formula; case; functional; remark; result
3-atom Pt cluster on the Ti(0001) surface; most stable horizontal arrangement; PBEsol; "includes a change of the slab's own moment; the program warned about an electronic state; the slab's magnetism may be an artefact"; "shortest Pt-Pt bond length in the cluster 2.84 angstrom; shortest bond length to surface Ti 2.40 angstrom; net spin magnetisation of the cluster by Hirshfeld partitioning 0.0 μB; cluster–support adhesion energy, E_adh (gas-phase cluster fixed in the adsorbed geometry as reference, positive for binding) 18.46 eV"
amorphous In-Ga-Zn oxide (In:Ga:Zn = 3:1:1); "In atom (bonded to 6 O; 2.74 Å from the defect) at interstitial H (charge -1; as a hydroxyl; nearest metals In at 2.5 Å, In at 2.6 Å, In at 2.7 Å, Zn at 2.8 Å and In at 2.8 Å)"; HSE06 on r2SCAN geometries; "such values missed their lab check, which had only other elements; a learned potential made the glass; metals trap two of the electrons, and in HSE06 such forms are almost never as stable as charge +1; includes a lasting rearrangement of the glass"; ¹¹⁵In quadrupolar coupling constant C_Q 131 MHz
Si(100)-(2×1), with one H on each dimer atom; "etch step (*Si)2SiF2 + H2O(g) → (*Si)SiF2(OH) + *SiH (H2O breaking the Si-Si back bond; once the site has reacted with 1 HF), 1.18 nm² cell"; r2SCAN+rVV10; -; "length of the Si–O bond formed in the reaction, in the product geometry 1.63 angstrom; length of the Si–H bond formed in the reaction, in the product geometry 1.49 angstrom"
the reaction CH2NH* → CH2N* + H* on Al/Co-terminated CoAl(110); -; r2SCAN+rVV10//rev-vdW-DF2; "the same calculation in rev-vdW-DF2 missed its lab check; the slab's lower magnetic state isn't used"; "forward activation barrier from the adsorbed reactant 0.76 eV; Ea,app (from the gas-phase reactant) -1.62 eV"
a free-standing (100) film of 8 cation layers cut from tetragonal (P42/nmc) HfO2; indexed on a 3.6 × 3.6 × 5.2 Å cell, bare; r2SCAN on r2SCAN+rVV10 geometries; "not checked against measurements; the film left that phase as it relaxed, and what it became depends on the search"; "surface excess energy per unit area relative to the parent crystal, averaged over both sides 1.345 J m⁻²; energy with respect to the bulk monoclinic (P21/c) phase 533.5 meV per cation; absolute value of the vacuum-level discontinuity across the film 0.00 eV"
o-ZrO2 (Pca2₁, polar); (011) film, equibiaxial strain -3% (tensile positive); r2SCAN+rVV10; -; "effective coordination number of zirconium 6.8; average bond distance of Zr to its bonded neighbors 2.127 angstrom; effective coordination number of oxygen 3.4; average bond distance of O to its bonded neighbors 2.126 angstrom"
interstitial H in a TiN(001)/m-HfO2(010)/TiN(001) stack with an excess of 7.5 O per nm²; host: monoclinic HfO2, distance from electrode surface plane: 10.9 Å at interface 1, defects per unit area: 9.4×10¹³ cm⁻²; HSE06; one site in one model; "q at EF of the electrode 1 e; number of electrons transferred from the defect to the electrode (Bader) 0.37; H–O bond length, the shortest bond of the H atom 0.970 angstrom; hydrogen Bader charge 0.60 e"
wurtzite AlN with Ca on 8.33% of the cation sites and Zr on 8.33% of the cation sites; (0001) film at -1% biaxial strain, one quasi-random Al40Ca4Zr4N48 cell; r2SCAN+rVV10; -; "mean in-plane Born effective charge of Al (plane normal to c) 2.57 e; mean Z*∥(Al), parallel to c 2.71 e; mean in-plane Born effective charge of Ca (plane normal to c) 2.18 e; mean Z*∥(Ca), parallel to c 2.34 e; mean in-plane Born effective charge of Zr (plane normal to c) 3.87 e; mean Z*∥(Zr), parallel to c 4.19 e"